At the r²SCAN+rVV10 level, monoclinic ordered LaI<sub>0.5</sub>Br<sub>2.5</sub> (Pm, monoclinic) shows a m<sub>e</sub>* at 5° from [101] of 23 m₀ and a m<sub>e</sub>* at 7° from [10−1] of 23 m₀.